DFT results

Calculations on a neutral Ti vacancy in a sheet of Ti2CF2 (45-atom cell) with r2SCAN+D3(BJ)-ATM yield a density of states within about 0.4 eV of the Fermi level of 0.301 states/eV per atom.
Calculations on Br_Te (site 3 of 3) in Sc5GeTe5 [P-1] (1 in every 15 substituted) with DFT-LDA yield a density of states within about 0.4 eV of the Fermi level of 0.366 states/eV per atom.